Calculated properties

We ran HSE on PbAl2O4 (#40) and found that its theoretical band gap is 5.27 eV.
We ran DD-RSH-CAM with spin-orbit coupling on Mg3HgTe4 (I-42m) and found that its theoretical band gap is 2.54 eV.
We ran HSE06+D3 on AgCd2AlSe4 (#31) and found that its theoretical band gap is 2.02 eV.
We ran HSE on Gd3Sc5O12 (#230) and found that its theoretical band gap is 5.54 eV.